| formula | space group | system | theory | remark | result |
|---|---|---|---|---|---|
| CaOsPtSi2 | I-4m2, #119 | - | SevenNet-l3i5 (machine-learned potential) | - | wavenumber of the lowest-lying optical phonon at the Brillouin zone centre (negative if imaginary) 107.8 1/cm |
| PPd5 | C2/m, #12 | - | r2SCAN | - | wavenumber of the lowest-lying optical phonon at the Brillouin zone centre (negative if imaginary) 59.63 1/cm |
| Mg5Na | P6/mmm, #191 | - | r2SCAN | - | wavenumber of the lowest-lying optical phonon at the Brillouin zone centre (negative if imaginary) -58.17 1/cm |
| CoPd2Re | I4/mmm, #139 | - | PET-OMat-S (machine-learned potential) | - | wavenumber of the lowest-lying optical phonon at the Brillouin zone centre (negative if imaginary) 73.38 1/cm |
| Au2SSe2Si | Cmc21, #36 | - | MACE-MPA-0 (machine-learned potential) | doubtful: it relaxed to a cell whose proportions differ from the given one's by over 8% | wavenumber of the lowest-lying optical phonon at the Brillouin zone centre (negative if imaginary) 26.00 1/cm |
| In3Ni5 | Cmmm, #65 | - | SevenNet-l3i5 (machine-learned potential) | - | wavenumber of the lowest-lying optical phonon at the Brillouin zone centre (negative if imaginary) 56.30 1/cm |
| Hf2O6RbSc | P4/mmm, #123 | with the lattice vectors of RbAlHf2O6 | PBEsol | - | wavenumber of the lowest-lying optical phonon at the Brillouin zone centre (negative if imaginary) -190.6 1/cm; orientationally averaged electronic relative permittivity ε_r,∞ 4.580; polarization-averaged long-wavelength refractive index 2.140 |
| CmPt2 | Fd-3m, #227 | - | r2SCAN | - | wavenumber of the lowest-lying optical phonon at the Brillouin zone centre (negative if imaginary) 42.06 1/cm |